| Compound | Symmetry | System | Functional | Remark | Result |
|---|---|---|---|---|---|
| CoAl | Pm-3m | randomly placed Co atoms on Al sites, 6.1 per 100 lattice sites, or 12% of the Al sites, begun with parallel moments | DFT (PBEsol) | - | theoretical density 6.68 g/cm3; volumetric strain with respect to the ideal crystal with an equal number of sites (error bar of at least 0.5 percentage points) -0.5 % |
| monoclinic (P21/c) HfO$_2$ with Gd on 6.25% and Ti on 3.12% of cation sites and compensating vacancies on 1.56% of O sites | - | cell and ions relaxed to zero stress, single Hf$_{29}$Gd$_2$TiO$_{63}$ SQS cell | r2SCAN+rVV10 | - | calculated density 9.813 g/cm3; effective frequency of the polar lattice vibrations 339 cm^-1 |
| B-doped m-Hf$_{0.5}$Zr$_{0.5}$O$_2$ (P21/c), 12.5 cat% B, with 3.12% compensating O vacancies | - | cell and ions relaxed to zero stress, single Hf$_{14}$Zr$_{14}$B$_4$O$_{62}$ SQS cell | r2SCAN+rVV10 | - | calculated density 7.244 g/cm3; effective frequency of the polar lattice vibrations 369 cm^-1 |
| Pca21-phase Hf$_{0.5}$Zr$_{0.5}$O$_2$ doped with 12.5% La and 6.25% Ge (cation-site basis) and containing 3.12% compensating O vacancies (O-site basis) | - | cell and ions relaxed to zero stress, single Hf$_{13}$Zr$_{13}$La$_4$Ge$_2$O$_{62}$ SQS cell | r2SCAN+rVV10 | - | calculated density 7.737 g/cm3; effective frequency of the polar lattice vibrations 279 cm^-1 |
| aluminium | Fm$\bar{3}$m | randomly distributed substitutional Si on Al sites, c = 2.9/100 per lattice site | DFT (PBEsol) | - | theoretical density 2.78 g/cm3; volumetric strain with respect to the ideal crystal with an equal number of sites (error bar of at least 0.5 percentage points) -0.5 % |
| polar orthorhombic (Pca21) ZrO2 with Ce on 6.25% of the cation sites, with the dopants filling adjacent cation planes in turn, normal to the polar phase's c axis | - | stress-free, Zr30Ce2O64 cell | r2SCAN+rVV10 | - | calculated density 6.098 g/cm3; effective frequency of the polar lattice vibrations 296 cm^-1 |
| wurtzite AlN in which Mg replaces 2.08% of the cations and O replaces 2.08% of the anions | - | cell and ions relaxed to zero stress, single Al$_{47}$MgN$_{47}$O SQS cell | r2SCAN+rVV10 | - | calculated density 3.271 g/cm3; effective polar phonon frequency perpendicular to c 675 cm^-1; effective polar-mode frequency along the c-axis 616 cm^-1 |
| Sc-doped m-Hf$_{0.5}$Zr$_{0.5}$O$_2$ (P21/c), 12.5 cat% Sc, with 3.12% compensating O vacancies | - | on a (001) polar-phase template at 0% epitaxial strain, in its own energetically favored orientation, one Hf$_{14}$Zr$_{14}$Sc$_4$O$_{62}$ quasirandom configuration | r2SCAN+rVV10 | - | calculated density 7.479 g/cm3; effective frequency of the polar lattice vibrations 353 cm^-1 |
| solid Si2H6O (SMILES [SiH3]O[SiH3]) | - | crystal of discrete molecules, P212121, 4 f.u. per primitive cell | rev-vdW-DF2 | - | crystal density 1.178 g/cm3; smallest unit cell dimension 4.559 angstrom; median(a, b, c) 7.630 angstrom; maximum cell length 12.684 angstrom; lowest zone-centre optical phonon wavenumber 38 cm^-1 |
| wurtzite GaN with Lu on 16.7% of the cation sites | - | (0001) film at +2% biaxial strain, one quasi-random Ga40Lu8N48 cell | r2SCAN+rVV10 | - | calculated density 6.802 g/cm3; effective polar phonon frequency perpendicular to c 506 cm^-1; effective polar-mode frequency along the c-axis 457 cm^-1 |
| amorphous phase of Ti$_{42}$C$_{17}$N$_{41}$ | - | nspin = 1 | RPBE on rescaled r2SCAN cells | not checked against measurements; a learned potential made the glass | ρ$_m$ 4.15 g/cm3 |
| solid In(C5H6ClO2)3 (C5H6ClO2 has SMILES CC(=O)C(Cl)=C(C)[O-]) | - | molecular crystal, space group C2/c, 2 formula units per primitive cell, hypothetical packing copied from the Fe analogue | rev-vdW-DF2 | - | crystal density 1.826 g/cm3; unit-cell length along the unique axis 9.438 angstrom |